Mo((CH3)3CN)2Cl2 adsorbed on Mo(110) precovered with 11.4 O per nm², 1.75 nm² cell by RPBE//rev-vdW-DF2 (remark: the same calculation in rev-vdW-DF2 missed its lab check on clean surfaces; the layer rearranges into a higher form than its reference, and a lower one may exist; it may split as it lands; an adsorbed state may be short-lived; the layer has a lower arrangement that the search missed) -> ΔΔE_ads vs. clean surface (positive = weaker binding) 4.46 eV